(100)-oriented ordered Hg0.2Cd0.8O surface in I4/m, outermost layer HgO, subsurface CdO
functional: DFT-r2SCAN
E_vac − EF: 5.08 eV

(110)-oriented Hf3Si surface in Pm-3m, outermost layer 2 Hf, subsurface HfSi
functional: DFT-r2SCAN
E_vac − EF: 3.69 eV

(010)-oriented CaO4W surface in P2/c, outermost layer 2 O, subsurface Ca, from the bulk band edges
functional: DFT-r2SCAN
electron affinity χ: 3.63 eV

AsHgInSe in R3m, Li-on-Hg substitution (Li_Hg)
functional: DFT-HSE06
(0/-) defect level above the top of the valence band: 0.02 eV
(0/-) defect level below the bottom of the conduction band: 0.18 eV

(001)-oriented β-CrK2O4 surface, outermost layer K, subsurface 2 O, from the bulk band edges
functional: DFT-HSE06
electron affinity χ: 2.03 eV

ilmenite MgO3Ti, Li-on-Mg substitution (Li_Mg)
functional: r²SCAN with HSE06 band edges
(0/-) defect level above the top of the valence band: 0.98 eV
(0/-) defect level below the bottom of the conduction band: 4.33 eV

MgSnF6 in R-3, (10-14) surface, ending in half a plane of F over half a plane of F and MgSnF2
functional: DFT-r2SCAN
height of occupied surface states above the valence-band maximum (VBM): 1.81 eV
half the trace of the surface stress tensor (tensile positive): 0.4 N/m

α-Bi2O11Ti4, Bi antisite on the Ti site (Bi_Ti), site 8f at 0.15 0.26 0.02
functional: DD-RSH-CAM
(+/-) defect level above the top of the valence band: 2.50 eV
(+/-) defect level below the bottom of the conduction band: 1.95 eV

Cu2CdSi0.875Ge0.125S4 in Pmn2_1, substitutionally disordered alloy
functional: DFT-r2SCAN
E_mix: 0.4 meV atom⁻¹
regular-solution coefficient of the mixing energy: 0.026 eV per shared site
density ρ: 4.34 g/cm3
relative excess volume V^E/V_Vegard: 0.0 %

(01-11)-oriented Li3PrSb2 surface in P-3m1, outermost layer a half layer of Li, subsurface Li and Sb
functional: DFT-r2SCAN
surface energy σ: 0.54 J m-2

B6CaO18Sr6Zr in R-3, missing Zr atom (V_Zr), in the growth that favours it most
functional: r²SCAN with HSE06 band edges
defect formation enthalpy with the Fermi energy at midgap: 0.90 eV

(10-1)-oriented Ag3O4P surface in C2/c, outermost layer a half layer of Ag, subsurface O
functional: DFT-r2SCAN
surface energy σ: 0.50 J m-2